Calculated properties

When ZnAu$_{2}$GeTe$_{2}$Se$_{2}$ (P1) is calculated with B3LYP, the calculated band gap is 2.19 eV. We ran vdW-DF-cx on YScInN3 (Imm2) (-1.5% biaxial strain in the (001) plane, other dimensions held) and found that its calculated band gap is 1.10 eV. When Sn$_{4}$Se$_{3}$Te (R$\bar{3}$m) is calculated with r2SCAN, the calculated band gap is 0.00 eV. We ran WC on Li$_{2}$K$_{2}$TeSe (Pmc2$_{1}$) and found that its calculated band gap is 2.43 eV. When Bi$_{2}$InBaLi (I$\bar{4}$m2) is calculated with PBEsol, the calculated band gap is 0.00 eV. When TaAlO$_{4}$ (F$\bar{4}$3m) (at the lattice parameters of GaTaO$_{4}$) is calculated with LDA, the calculated band gap is 4.80 eV. When Al$_{2}$In$_{2}$P$_{3}$As (P$\bar{4}$m2) (at the lattice parameters of In$_{2}$Ga$_{2}$P$_{3}$As) is calculated with HSE06, the calculated band gap is 1.89 eV. When Ag$_{2}$CaSe$_{2}$ (I4/mmm) (at the lattice parameters of SrAg$_{2}$Se$_{2}$) is calculated with HSE12s, the calculated band gap is 0.90 eV.